Calculated properties

Calculations on the As$_{S}$ defect (next to 2 Al) in AcAlS$_{3}$ (space group C2/m, monoclinic) (1 in 18) with HISS yield a calculated energy of the lowest unoccupied state relative to the highest occupied state of 1.647 eV, a net spin magnetization integrated over the cell of 1 Bohr magnetons and a largest on-site spin moment of 0.359 Bohr magnetons.
With PET-OMat-S (machine-learned potential), we obtain for Mg$_{6}$STe$_{3}$Se$_{2}$ (space group C2/m, monoclinic) a cell volume per atom of 23.3 Å³ per atom.
Calculations on Ti3Pt3Ge2Si (space group Imm2) with DFT (r2SCAN) yield a harmonic mean of the directional hole effective masses of 0.643 m_0.
With DFT-LDA, we obtain for a neutral Se vacancy (site 1 of 2) in Sn5GeSe6 (space group C2/m) (36-atom cell) a calculated energy of the lowest unoccupied state relative to the highest occupied state of 0.000 eV.